an O vacancy near the interface of Si4O5N2 on Si(001), 0.3 Å into the amorphous Si4O5N2 from interface 1, total charge 0, reaction: Si-Si + H2S → Si-SH + H-Si | hybrid DFT (HSE06) (remark: one path at one site in one model; not checked against measurements) | initial-state energy relative to the isolated neutral site and gas-phase H2S 0.16 eV | apparent reaction barrier measured from the isolated neutral site and gaseous H2S 2.41 eV | EFS relative to neutral site + H2S(g) 0.09 eV